First-principles data

Within PBEsol, AsCsS3 (Immm) is found to have a ΔH_f of -0.50 eV per atom.
MgMn2NbO6 (P1) was studied in r²SCAN, where its magnetic moment equals 0.10 μB/atom.
BaNbS3 (Pm-3m) (+1% biaxial strain in the (001) plane) was studied in HSE12s, where its volume per atom equals 23.0 A^3/atom.
AlBiSe (Cmc21) was studied in r²SCAN, where its unit-cell parameter a equals 3.586 Å, its lattice constant b equals 15.86 Å, its lattice parameter c equals 6.256 Å, its theoretical density equals 5.879 g/cc and its avg. NN distance r_NN equals 2.527 Å.
Within HSE06+D3(BJ), Se6TaTe2W3 (P-6m2) (remark: doubtful: the average over energy may be far from the value at the Fermi level itself, and can even change the other way) is found to have an electronic density of states near the Fermi level (within about 0.4 eV) of 0.226 states/eV per atom.
Within MS2, AlInTe2 (R-3m) is found to have an electronic density of states near the Fermi level (within about 0.2 eV) of 0.187 states/eV per atom and a mean Fermi speed of 6.993 10⁵ m/s.
Within MACE-MPA-0 (machine-learned potential), IrMn7 (Fm-3m) (-1% uniaxial strain along [001]) is found to have a volume per atom of 11.8 A^3/atom.
NbSi2Ta (R-3m) was studied in PET-MAD-S 1.6 (machine-learned potential), where its second-order elastic constant C44 equals 122.9 GPa, its ν_VRH equals 0.314, its polycrystalline P-wave velocity equals 5.429 km/s, its polycrystalline transverse sound velocity equals 2.828 km/s and its Debye temperature from elastic constants equals 368.4 K.
CoNb3Ni2Si3 (P3m1) was studied in LAK, where its computed electronic band gap equals 0.00 eV.
Co6HfSn (P4/mmm) was studied in PET-OMat-S (machine-learned potential), where its lowest zone-center optical phonon frequency (negative if imaginary) equals 87.48 cm-1.
Within r2SCAN+D3(BJ), zinc thiogallate (ZnGa2S4) (P-3m1) (on the lattice of ZnIn2S4) is found to have an electron band mass of 0.23 m_e.
Within mBJ, Cl2H4MnO2 (C2/m) (remark: not the ground state) is found to have a maximum local spin moment of 4.533 Bohr magnetons.
Within MACE-MPA-0 (machine-learned potential), Ir2Ni2Ru3 (R-3m) (remark: without LO-TO splitting) is found to have a highest-frequency Γ mode without LO–TO splitting of 209 cm-1.
VIr4Fe3 (I4/mmm) was studied in r²SCAN (remark: not the ground state; doubtful), where its polycrystalline transverse sound velocity equals 2.526 km/s and its Debye temperature from elastic constants equals 353.9 K.
Within r²SCAN, LaO4SrV (I4mm) is found to have an electronic density of states near the Fermi level (within about 0.4 eV) of 0.229 states/eV per atom, a spin polarization near E_F of 98.88 % and a maximum local spin moment of 1.544 Bohr magnetons.
Al4CoRu3 (I4/mmm) was studied in HSE06, where its computed electronic band gap equals 0.00 eV.
AgAuBaGe2 (I-4m2) was studied in HSE06, where its electronic density of states near the Fermi level (within about 0.2 eV) equals 0.299 states/eV per atom.
CoO6PdSr (P-31m) (+2% uniaxial strain along [0001]) was studied in r²SCAN, where its volume per atom equals 13.2 A^3/atom.
Within PBEsol, FePt6Cu (P4/mmm) is found to have a unit-cell parameter a of 3.852 Å, a lattice parameter c of 7.667 Å, a theoretical density of 18.83 g/cc and an avg. NN distance r_NN of 2.712 Å.
Within PET-OMat-S (machine-learned potential), Co2NiPt6 (Fmmm) (remark: without LO-TO splitting) is found to have a highest-frequency Γ mode without LO–TO splitting of 238 cm-1.
Within TASK, carbon dioxide (CO2) (P42/mnm) is found to have an electron band mass of 2.38 m_e.
Within r²SCAN, Hf3Ni4Zn2 (C2/m) is found to have a ΔH_f of -0.37 eV per atom.
Within AM05, CaFS (C2/m) is found to have a Voigt–Reuss–Hill shear modulus of 19.71 GPa, an isotropic Young's modulus in the Voigt–Reuss–Hill (VRH) scheme of 52.60 GPa, a ν_VRH of 0.335, a polycrystalline P-wave velocity of 5.370 km/s and a polycrystalline transverse sound velocity of 2.678 km/s.
Within HSE06, CsLaSTe (R3m) (-2.4% biaxial strain in the (0001) plane) is found to have a computed smallest direct gap of 2.621 eV, an E_strain of 9.308 meV/atom and a mean in-plane normal stress in the tension-positive convention of -1.673 GPa.